## bare AlN (10-10) substrate, surface Al atom (bonded to 3 N, and to Cl of the adsorbate; 0.1 Å above the adsorbate-free surface's top heavy atom) beside reacted MoO2Cl2 (split into ClMoO2 (on Al and N) and Cl (on Al)), at a coverage of 1.08/nm²
r2SCAN on r2SCAN+rVV10 geometries results
remark: other products may be lower
atoms-in-molecules (AIM) charge on Al in the ground state: 2.40 e
atoms-in-molecules (AIM) charge on Al with the core vacancy present and its charge counted: 2.66 e

## corundum (alumina), N dopant on an O site, defect charge of -1
r²SCAN results
Al Bader charge (mean of 2 atoms, 1.8 Å from defect centre): 2.49 e
Al Bader charge (mean of 2 atoms, 1.9 Å from defect centre): 2.50 e
O Bader charge (mean of 2 atoms, 2.6 Å from defect centre): -1.68 e
O Bader charge (mean of 2 atoms, 2.7 Å from defect centre): -1.68 e
O Bader charge (mean of 4 atoms, 2.8 Å from defect centre): -1.68 e
O Bader charge (mean of 3 atoms, 2.9 Å from defect centre): -1.68 e